Ge3 Se12 Si1 Sn2 [P1, no. 1]
functional: PET-MAD-S 1.6+D3(BJ) (machine-learned potential)
cell volume per atom: 27.7 Å³ per atom

Pd5Sn [C2/m], (010) surface, 8.0 Å film
functional: HSE
work function Φ: 4.83 eV

Cd5SeTe4 [I-4m2], (100) surface, 9.1 Å film
functional: HSE03
conduction band minimum below the vacuum level: 3.82 eV

MnBiAsO5 [P-1]
functional: SCAN+rVV10
maximum atom-resolved spin moment: 4.526 Bohr magnetons

intermetallic Zn4Al, (10-11) surface slab, about 10 Å thick ({733} on the underlying cubic axes), with Ag for the outermost Zn
functional: GGA-PBEsol
remark: doubtful
N(E) within ~0.2 eV of E_F: 0.351 states/eV per atom

Ge1 O4 V1 [I-4, no. 82], neutral point defect Va_{V}, 30-atom cell
functional: r²SCAN
net spin magnetic moment per cell: 0.000 Bohr magnetons
maximum atom-resolved spin moment: 0.000 Bohr magnetons

UAl3 [Pm-3m], (111) surface, 9.7 Å film
functional: PET-OMat-S (machine-learned potential)
remark: not the ground state
surface formation energy: 1.32 J m-2

WZ indium arsenide
functional: HSE
c33: 115.4 GPa
c44: 24.67 GPa
Poisson's ratio (Hill): 0.282
longitudinal acoustic velocity (polycrystalline average): 4.192 km s⁻¹
polycrystalline shear wave velocity: 2.309 km s⁻¹
Debye temperature (elastic): 250.9 K
expt.: InAs (F-43m): Poisson's ratio = 0.3, longitudinal speed of sound = 4.28 km/s, transverse speed of sound = 2.35 km/s, Debye temperature = 249 K (bulk value)

intermetallic Ta4OsRu3 [C2, no. 5]
functional: PET-MAD-S 1.6 (machine-learned potential)
cell volume per atom: 15.9 Å³ per atom

Cs2LiCdF6 [Fm-3m]
functional: GGA-PBEsol
cell volume per atom: 16.1 Å³ per atom

Ti2Ni9Zn [P4/mmm]
functional: TASK
N(E) within ~0.4 eV of E_F: 0.651 states/eV per atom
spin polarization near the Fermi level: -37.11 %
maximum atom-resolved spin moment: 0.497 Bohr magnetons

ordered Sn0.5Ge0.5B2O3F2 [Cm, no. 8]
functional: r2SCAN+rVV10
D_calc: 4.264 g/cm3
mean distance to the closest neighbouring atom: 1.532 Å
lattice parameter a: 10.23 Å
length of lattice vector b: 7.715 Å
c-axis lattice parameter: 4.456 Å
conventional unit cell angle β: 115.8 deg